Task: estimate the rev-vdW-DF2 result for the surface reaction MoO2(NH2)(ads) → MoO(NH)(OH)(ads) on Mo/N-terminated β-Mo2N(001).
Answer: N-H bond length in the transition state (breaking bond) 1.35 Å, hydrogen-oxygen distance in the activated complex (bond being formed) 1.21 Å, absolute value of the transition-state imaginary frequency, frozen slab 1529 cm⁻¹, net charge on the adsorbate at the saddle point (Bader partitioning) -1.20 e and E_ZPE(TS) − E_ZPE(IS) -0.16 eV

Q: What does rev-vdW-DF2 give for the reaction Ti(N(CH3)2)2(NH2)Cl* → Ti(N(CH3)2)2(NH)Cl* + H* on N/Ti-terminated TiN(100)?
A: The N-H bond length in the transition state (breaking bond) is 1.39 Å, the absolute value of the transition-state imaginary frequency, frozen slab is 1468 cm⁻¹, the net charge on the adsorbate at the saddle point (Bader partitioning) is -0.62 e and the E_ZPE(TS) − E_ZPE(IS) is -0.16 eV.

Task: estimate the rev-vdW-DF2 result for NH3(ads) → NH2(ads) + H(ads) on MeCp-covered Ir(111) (1.2 MeCp/nm²) (slab cell with a surface area of 1.61 nm²).
Answer: N-H bond length in the transition state (breaking bond) 1.65 Å, absolute value of the transition-state imaginary frequency, frozen slab 804 cm⁻¹, net charge on the adsorbate at the saddle point (Bader partitioning) -0.12 e and E_ZPE(TS) − E_ZPE(IS) -0.23 eV

Task: estimate the rev-vdW-DF2 result for the reaction NH3* → NH2* + H* on Mo(110) precovered with 1.7 (Cp) per nm² (1.75 nm² cell).
Answer: N-H bond length in the transition state (breaking bond) 1.32 Å, absolute value of the transition-state imaginary frequency, frozen slab 1279 cm⁻¹, net charge on the adsorbate at the saddle point (Bader partitioning) -0.34 e and E_ZPE(TS) − E_ZPE(IS) -0.18 eV

Task: estimate the rev-vdW-DF2 result for the reaction NH3* + Cl* → NH2* + HCl* on Rh(111) precovered with 6.0 Cl per nm² (slab cell with a surface area of 1.01 nm²).
Answer: N-H bond length in the transition state (breaking bond) 1.65 Å, hydrogen-chlorine distance in the activated complex (bond being formed) 1.42 Å, absolute value of the transition-state imaginary frequency, frozen slab 432 cm⁻¹, net charge on the adsorbate at the saddle point (Bader partitioning) -0.22 e and E_ZPE(TS) − E_ZPE(IS) -0.19 eV

Q: What does rev-vdW-DF2 give for the reaction acac* + NH3* → Hacac* + NH2* on Ru(10-15) (Hacac: acetylacetone (enol), acac: acetylacetonate)?
A: The N-H bond length in the transition state (breaking bond) is 1.42 Å, the oxygen-hydrogen distance in the activated complex (bond being formed) is 1.14 Å, the absolute value of the transition-state imaginary frequency, frozen slab is 589 cm⁻¹, the net charge on the adsorbate at the saddle point (Bader partitioning) is -0.61 e and the E_ZPE(TS) − E_ZPE(IS) is -0.11 eV.

Q: What does rev-vdW-DF2 give for Ta(NH2)Cl* → Ta(HCl)(NH)* on the N-terminated ε-TaN(10-11) surface?
A: The N-H bond length in the transition state (breaking bond) is 2.11 Å, the chlorine-hydrogen distance in the activated complex (bond being formed) is 1.33 Å, the absolute value of the transition-state imaginary frequency, frozen slab is 424 cm⁻¹, the net charge on the adsorbate at the saddle point (Bader partitioning) is 0.46 e and the E_ZPE(TS) − E_ZPE(IS) is -0.19 eV.

Q: What does rev-vdW-DF2 give for the elementary step *CHNH → *HCN + *H on tetragonal-phase MoSi2(110) with mixed Mo/Si termination?
A: The N-H bond length in the transition state (breaking bond) is 1.61 Å, the absolute value of the transition-state imaginary frequency, frozen slab is 868 cm⁻¹, the net charge on the adsorbate at the saddle point (Bader partitioning) is -1.80 e and the E_ZPE(TS) − E_ZPE(IS) is -0.20 eV.